First-principles data

| compound | symmetry | case | functional | result | measured |
|---|---|---|---|---|---|
| C15 Laves phase BaRh$_{2}$ | - | - | LDA | D(E) averaged from about 0.2 eV below to about 0.2 eV above E$_{F}$ 1.334 states/eV per atom; largest atomic spin magnetic moment 0.001 Bohr magnetons | - |
| fluorite-type CoSi2 | Fm-3m | at 20 GPa | r2SCAN | D(E) averaged from about 0.2 eV below to about 0.2 eV above E$_{F}$ 0.294 states/eV per atom; Fermi velocity averaged over the Fermi surface 8.327 10⁵ m/s; isotropically averaged Drude plasma energy 6.921 eV; direction-averaged resistivity scaling figure of merit (ρ$_{0λ}$) 8.848 10⁻¹⁶ Ω m² | CoSi2 (Fm-3m) at ambient pressure: plasma energy = 5.8 eV (optical) |